Mg₂GeSiN₄ (P2₁, No. 4), antimony substitutional on silicon, 1/4 substitution
functional: DFT-PBEsol
lattice constant a: 5.500 Å
b-axis length: 5.164 Å
c: 6.574 Å
mean dopant-site bond length (CN = 4): 2.075 Å
relative change in volume per atom: 4.260 %